Calculated properties

PBEsol+U+V run on TaFeSr2O6 (P21/c), element: Fe finished: average Hubbard interaction ⟨U⟩ by the linear-response (LR) method = 6.28 eV, metal–ligand Hubbard ⟨V⟩ (LR) = 1.33 eV, fraction of d character at the top of the valence band in PBEsol+U+V = 6 %